First-principles data

Hf₃C (Immm) | optB88-vdW | electronic density of states near the Fermi level (within about 0.4 eV) 0.772 states/eV per atom
AlGeO₃ (P3̄1m) | r²SCAN | formation enthalpy -2.51 eV atom⁻¹